{"compound": "a regular Si-Si bond with added 2 H near the interface of Si4O5N2 on Si(001)", "system": "0.1 Å into the amorphous Si4O5N2 from interface 2", "method": "r²SCAN", "remark": "one site in one model; a lower state of another sort isn't counted; not checked against measurements", "defect passivation energy with chemical potentials set by H2 molecules (Fermi energy at Si midgap, negative if exothermic) [eV]": 0.53}
{"compound": "a C dangling bond (backed by three C) with added H near the interface of SiO2 on diamond(111)", "system": "0.9 Å into the diamond from interface 2", "method": "r²SCAN", "remark": "one site in one model; a lower structure may be missing; not checked against measurements", "passivation reaction energy (negative if exothermic) exchanging atoms with H2 molecules (Fermi level at mid-gap of diamond) [eV]": -2.12}